Calculations on Be2TeS (I-42d) with r2SCAN meta-GGA yield a position of the strongest infrared absorption band of 506 cm-1, an IR intensity of the most intense mode of 1372 km/mol, a sum of infrared (IR) band intensities of 2054 km/mol and a frequency of the highest polar LO mode of 578 cm-1.